- Ti3TaSn2 [P-3m1], (10-10) surface, 8.1 Å film: HSE calculated energy gap 0.00 eV
- Co₈Cu (001) surface [I4/mmm, No. 139], 5.2 Å film: GGA-PBEsol calculated energy gap 0.00 eV
- Co₂Pd (101̄0) surface [P6̄2m, No. 189], 15.5 Å film: r²SCAN calculated energy gap 0.00 eV
- RhTeBr [P2₁/m, No. 11]: DFT-LDA calculated energy gap 0.21 eV